Simulation summary

Within HSE06 ΔSCF on r²SCAN+rVV10 geometries, a surface Hf atom (bonded to 6 O, and to O of the adsorbate; 1.3 Å below the adsorbate-free surface's top heavy atom) beside intact adsorbed CF3COOH on clean monoclinic HfO2(-111) surface (adsorbate coverage of 0.76 per nm²) (remark: its lab check passed, but had no case like this; at best metastable, as a reacted form is lower; a bond of the surface opens; less sure for a transition metal in a compound) is found to have a Hf 4f7/2 binding energy shift relative to the substrate peak of 0.17 eV.